First-principles data

Compound  Symmetry  Method  Calculated energy gap [eV]
Au3Cu3In2Sn  P3m1  DFT (PBE)  0.00